Computed values

We ran TPSS on Bi2SnTe (space group I-42d) and found that its density of states within about 0.2 eV of the Fermi level is 0.594 states/eV per atom.